tetragonal CsKPb<sub>2</sub>F<sub>6</sub> (#121)
functional: r²SCAN
volume: 21 Å³/atom